| compound | space group | theory | lowest optical phonon frequency at Γ (imaginary shown as negative) [cm-1] |
|---|---|---|---|
| B₄N₂PAs | No. 160 | PET-MAD-S 1.6 (machine-learned potential) | 160.0 |
| SnWS₃Se | No. 156 | rVV10 | 25.24 |